Compound & Space group & Case & Method & Remark & Ionization potential [eV] \\
\hline
Ca4GeS5 & - & (100) film, about 9 Å thick (on the ordered crystal's own axes), with Pb for the outermost Ca & BLYP & - & 4.1 \\
SrReF$_6$ (110) & Fm$\bar{3}$m, no. 225 & t$_{film}$ = 9.2 Å & r2SCAN+rVV10 & - & 4.6 \\
MgZn$_3$O$_4$ (100) & I4/mmm, no. 139 & t$_{film}$ = 8.5 Å & HISS & - & 6.1 \\
YAlCO & R-3m & (11-20) surface, 3.4 Å film & N12 & - & 3.1 \\
Ga4AlAs4Sb & R3m & (11-20) surface, 6.1 Å film & PBEsol & - & 5.0 \\
K$_3$OBr (100) & P4/mbm, no. 127 & t$_{film}$ = 10.9 Å & LDA & - & 2.1 \\
plumbous chloride & - & (001)-cut slab, ca. 9 Å thick, outermost chlorine exchanged for fluorine & rev-vdW-DF2 & - & 6.6 \\
BaHOCl & Pnma & (010) surface, 7.1 Å film & TASK & - & 5.6 \\
SnZnO2 & Pm & (010) surface, 15.3 Å film & HSE06 & - & 4.7 \\
CaTi$_2$WO$_8$ (100) & C2/m, no. 12 & t$_{film}$ = 7.0 Å & r2SCAN & - & 7.5 \\
K4H3F & I4/mmm & (100) surface, 8.2 Å film & r2SCAN & - & 3.9 \\
GaAlBAs3 & Cm & (010) surface, 7.5 Å film & HSE06 & - & 5.5 \\
Mg$_2$Cd$_3$S$_3$Te$_2$ (11$\bar{2}$0) & R3m, no. 160 & t$_{film}$ = 6.4 Å & SCAN+rVV10 & - & 5.8 \\
SrRh$_2$O$_6$ (11$\bar{2}$0) & P$\bar{3}$1m, no. 162 & t$_{film}$ = 5.2 Å & r2SCAN+D3(BJ)-ATM & - & 5.7 \\
CsLiCdTe$_2$ (100) & I$\bar{4}$m2, no. 119 & t$_{film}$ = 6.9 Å & HSE06 & - & 4.8 \\
Ge3Si2C & P3m1 & (11-20) surface, 3.7 Å film & PBEsol & - & 4.9 \\
Sr$_2$ZnSb$_2$ (100) & Cmc2$_1$, no. 36 & t$_{film}$ = 9.2 Å & PBEsol & - & 3.7 \\
K$_2$CuCoH$_6$ & - & (11$\bar{2}$0)-cut slab, about 11 Å thick, orientation given in the ordered crystal's axes, with bromine in place of the outermost hydrogen & LDA & - & 5.4 \\
GaBAs$_2$ (11$\bar{2}$0) & P3m1, no. 156 & t$_{film}$ = 7.3 Å & r2SCAN & - & 5.2 \\
Ga2Al3As2Sb3 & R3m & (11-20) surface, 8.4 Å film & TASK & - & 5.1 \\
Hf3Zr2Se10 & C2/m & sheet, 2 layers & r2SCAN+D3(BJ) & - & 5.9 \\
KVCl$_6$ (110) & F$\bar{4}$3m, no. 216 & t$_{film}$ = 17.0 Å & r2SCAN & - & 7.5 \\
CdHg$_3$ZnTe$_5$ (11$\bar{2}$0) & R3m, no. 160 & t$_{film}$ = 4.5 Å & r2SCAN & - & 5.4 \\
LaSbO4 & C2/c & (001) surface, 6.1 Å film & HLE16 & - & 7.4 \\
In$_4$GaN$_5$ (100) & Imm2, no. 44 & t$_{film}$ = 3.4 Å & r2SCAN+SOC & - & 5.4 \\
YCuOSe & P4/nmm & (100) surface, 3.8 Å film & HSE06 & - & 4.7 \\
ferberite (ferrous tungstate) & P2/c, no. 13 & (001) facet, t$_{film}$ = 9.8 Å & r2SCAN+rVV10 & - & 5.6 \\
Tl2PdClBr3 & Amm2 & (010) surface, 15.2 Å film & mBEEF & - & 5.7 \\
SnPt3S2Se6 & - & sheet & r2SCAN & doubtful & 5.9 \\
InAlS$_3$ & Cmc2$_1$, no. 36 & ultrathin sheet, 3-layer stack & LDA & - & 7.0 \\
SrCl$_4$ (100) & P$\bar{1}$, no. 2 & t$_{film}$ = 5.1 Å & r2SCAN & - & 7.9 \\
ditin trisulfide & - & neutral S vacancy (4-fold site) in a sheet, calculated in a cell of 30 atoms & HISS & - & 5.7 \\